Within RPBE on r²SCAN+rVV10 geometries, a shorted capacitor of polar (Pca21) Hf0.5Zr0.5O2 (111) between Rh(111) electrodes (6 cation planes thick, ordered alloy, fcc Rh strained to fit the film, abrupt single-domain model, polarization counted from cubic fluorite, with 1/2 O removed for each outermost cation at its top interface, polarized toward the top interface) (remark: not checked against measurements) is found to have an electric field across the film thickness (negative when opposing the polarisation) of -0.7 MV/cm.